Calculations on a 2D sheet of MoVS3Se [#6] (2L) with BEEF-vdW (remark: doubtful) yield a work function of 5.89 eV.